Computed values

Task: estimate the PBEsol result for TeSe₃O₁₂ (space group P2, no. 3) (+3% shear strain between [001] and [010]).
Answer: strain energy Es 2.210 meV per atom and shear stress σs 2.105 GPa

Task: estimate the PBEsol result for KAgZn₃O₄ (space group Cm, no. 8) (+2.4% biaxial strain in the (010) plane, other dimensions held).
Answer: strain energy Es 9.125 meV per atom and direction-averaged in-plane stress σip (positive for tension) 4.234 GPa

Q: What does SevenNet-l3i5 (machine-learned potential) give for monoclinic BaBiO₃ (space group C2/m, no. 12) (+2% biaxial strain in the (001) plane, other dimensions held)?
A: The strain energy Es is 9.824 meV per atom and the direction-averaged in-plane stress σip (positive for tension) is 4.395 GPa.

Task: estimate the r2SCAN result for CdZn₂In₂O₆ (space group R3m, no. 160) (+1.5% biaxial strain in the (11-20) plane).
Answer: strain energy Es 3.356 meV per atom and direction-averaged in-plane stress σip (positive for tension) 2.685 GPa

Q: What does r2SCAN give for B20 RuSi (-1.5% uniaxial strain along [001])?
A: The strain energy Es is 1.992 meV per atom and the uniaxial stress (tension positive) is -3.323 GPa.

Task: estimate the LDA result for Mg₃Cd₃Se₂Te₄ (space group P3m1, no. 156) (+1% biaxial strain in the (0001) plane, other dimensions held).
Answer: strain energy Es 1.894 meV per atom and direction-averaged in-plane stress σip (positive for tension) 0.963 GPa

Task: estimate the rVV10+SOC result for Ba₂HfS₂Se₂ (space group I4/mmm, no. 139) (-1.2% biaxial strain in the (001) plane).
Answer: strain energy Es 3.761 meV per atom and direction-averaged in-plane stress σip (positive for tension) -1.771 GPa

Q: What does r2SCAN+rVV10 give for Rb₂GeF₄Br₂ (space group I4/mmm, no. 139) (+0.75% biaxial strain in the (100) plane)?
A: The strain energy Es is 0.336 meV per atom and the direction-averaged in-plane stress σip (positive for tension) is 0.294 GPa.

Task: estimate the PET-MAD-S 1.6 (machine-learned potential) result for FrNa2AsS4 (space group I-42m) (+2.25% biaxial strain in the (100) plane, other dimensions held).
Answer: strain energy Es 4.579 meV per atom and direction-averaged in-plane stress σip (positive for tension) 1.047 GPa

Q: What does PBEsol give for 4H-SiC (+1.5% biaxial strain in the (10-10) plane)?
A: The strain energy Es is 7.527 meV per atom and the direction-averaged in-plane stress σip (positive for tension) is 7.851 GPa.

Task: estimate the LDA result for GaAlN2 (space group P4/nmm) (+0.8% biaxial strain in the (001) plane).
Answer: strain energy Es 1.635 meV per atom and direction-averaged in-plane stress σip (positive for tension) 3.485 GPa

Q: What does LDA give for GaBiO₄ (space group Cmmm, no. 65) (+2.25% shear strain between [100] and [001])?
A: The strain energy Es is 1.138 meV per atom and the shear stress σs is 1.384 GPa.

Task: estimate the PET-OMAD-S (machine-learned potential) result for YSc₂InN (space group P4/mmm, no. 123) (+0.75% uniaxial strain along [110]).
Answer: strain energy Es 0.659 meV per atom and uniaxial stress (tension positive) 1.525 GPa

Q: What does SevenNet-l3i5+D3(BJ) (machine-learned potential) give for BeZnGe₂As₄ (space group I-4, no. 82) (-0.5% uniaxial strain along [110])?
A: The strain energy Es is 0.118 meV per atom and the uniaxial stress (tension positive) is -0.368 GPa.

Q: What does PBEsol give for half-Heusler TiIrSb (space group F-43m, no. 216) (-2.4% uniaxial strain along [110])?
A: The strain energy Es is 6.323 meV per atom and the uniaxial stress (tension positive) is -4.234 GPa.

Q: What does MACE-MPA-0+D3(BJ) (machine-learned potential) give for AlRhF₆ (space group R-3, no. 148) (-3% uniaxial strain along [1-100])?
A: The strain energy Es is 1.972 meV per atom and the uniaxial stress (tension positive) is -1.846 GPa.